Simulation summary

Crystal  Space group  System  Method  Remark  Result
interstitial H in amorphous In-Ga-Zn oxide (In:Ga:Zn = 5:1:3)  -  168-atom sample no. 4  r²SCAN + transition-state theory  a learned potential made the glass; the activation energy is too high, to judge by measurements  log10 of the defect diffusion coefficient in cm²/s for charge state +1 at 100 °C -19.6; log10 of the defect diffusion coefficient in cm²/s for charge state +1 at 200 °C -15.9; log10 of the defect diffusion coefficient in cm²/s for charge state +1 at 300 °C -13.5; log10 of the defect diffusion coefficient in cm²/s for charge state +1 at 400 °C -11.9
Al/Co-terminated CoAl(110) with adsorbed CH4  -  -  r²SCAN+rVV10//rev-vdW-DF2  the same calculation in rev-vdW-DF2 missed its lab check on binding energies; the slab's lower magnetic state isn't used  Gibbs free energy change on adsorption (harmonic) at 200 °C and 10 Pa 0.67 eV; Gibbs free energy change on adsorption (harmonic) at 300 °C and 10 Pa 0.82 eV; Gibbs free energy change on adsorption (harmonic) at 400 °C and 10 Pa 0.97 eV
SiH2I2 + Al(CH3)3 → SiH2ICH3 + Al(CH3)2I (gas-phase ligand exchange)  -  -  ωB97X-D3(BJ)  -  Al-I distance (new bond, second product) 2.47 Å; MBO of the newly formed Al–I bond in product 2 1.13; charge on the aluminum centre in the second product by Hirshfeld partitioning 0.53 e
anyuiite (AuPb2)  -  r2SCAN structure  LAK + Boltzmann transport with a constant mean free path  the same calculation in r2SCAN missed its lab check  normal Hall coefficient at 295 K (low field along a, negative for n-type conduction) -2.59 ×10⁻¹⁰ m³/C; RH (ordinary, B → 0, B ∥ c, T = 295 K, negative if electron-like) 1.17 ×10⁻¹⁰ m³/C; directionally averaged low-field Hall coefficient R0 at T = 295 K -1.34 ×10⁻¹⁰ m³/C
4H-carborundum  -  Cd_Si, on the hexagonal site of Si, net spin 1 μB at charge -1 and 0 μB at charge -2  DD-r²SCAN  such values missed their lab check  vertical luminescence energy for conduction-band electron capture, initial defect charge -1 1.57 eV; vertical photoionisation energy for electron release from charge state -2 2.24 eV; classical (Franck-Condon) emission energy for radiative hole capture at charge -2 1.26 eV; vertical absorption energy for exciting a valence band electron to the defect at charge -1 1.93 eV
Ag–Bi pair (neutral atoms, isolated)  -  lowest electronic state found, relative to the separate atoms  scalar-relativistic r²SCAN  not checked against measurements  potential energy of interaction with the atoms 0.9 Å apart 525.2 eV; potential energy of interaction with the atoms 1 Å apart 334.8 eV; potential energy of interaction with the atoms 1.1 Å apart 217.8 eV
rhodium thermal ALD on the Rh(211) surface by alternating Rh(acac)(CO)2 and HCOOH pulses  -  doses: 10 Pa for 2 s then 100 Pa for 10 s, with 5 s purges, acac: acetylacetonate  a mean-field microkinetic model on RPBE//rev-vdW-DF2 (worse than guessing on published processes)  this model missed its lab check; every site acts as a step edge in the model; the precursor already loosens a ligand as it lands; the model has no sink for the precursor's carbon, so any that stays limits growth; self-limited growth, with solid C favoured  net areal density of Rh atoms added per cycle at 400 °C 0.48 atoms/nm²
the gas-phase dissociation SnH3F → SnH3 + F  -  -  r²SCAN-D4//ωB97X-D3(BJ)  not checked against measurements  ΔE_diss(0 K) 4.96 eV
amorphous InGaZnO4 surface bearing 6.9 OH groups per nm²  -  reaction O-GaEt2* + H2O → O-GaEt(OH)* + C2H6 (co-reactant's ligand exchange; following O-H* + GaEt3 → O-GaEt2* + C2H6; the grafted Ga is bonded to two O of the surface), 1.16 nm² cell  ωB97M-V//r²SCAN+rVV10  r2SCAN+rVV10 missed its lab check on barriers; a lower path may exist; one patch of a glass that a learned potential made  ΔE‡ measured from the infinitely separated reactants 0.62 eV; reverse activation energy from the adsorbed products 1.75 eV
cubic wolfram  Im-3m, No. 229  N atoms randomly occupying interstitial sites, 6.0 per 100 lattice sites  LDA on PBEsol geometries  -  electronic density of states at the Fermi energy, N(EF) 0.53 states/(eV atom)
C6H6 overlayer on Mo(110)  -  1.12 nm² cell  RPBE//rev-vdW-DF2  not checked against measurements; a forced packing, past saturation  average adsorption energy per adsorbate at a coverage of 3.6 nm⁻² (negative if bound) 0.28 eV
gaseous TaF⁺  -  quartet, cation of: tantalum monofluoride  B2GP-PLYP-D3(BJ)//ωB97X-D3(BJ)  the doublet is spin-contaminated, so the true gap may differ much  electronic energy difference E(doublet) − E(quartet) 0.37 eV